Within HSE06+D3(BJ), an O vacancy near the interface of amorphous HfO$_{2}$ on one-layer WS$_{2}$ (at a depth of 5.2 Å in amorphous HfO$_{2}$ from interface 1, 4-fold coordinated by Hf) (remark: one site in one model; one charge is only metastable; this method missed its lab check) is found to have a transition level above valence band of monolayer WS2 (+1/0) of 2.14 eV, a transition level below conduction band of monolayer WS2 (+1/0) of -0.07 eV, a transition level above valence band of amorphous HfO2 (+1/0) of 3.44 eV and a transition level below conduction band of amorphous HfO2 (+1/0) of 2.12 eV.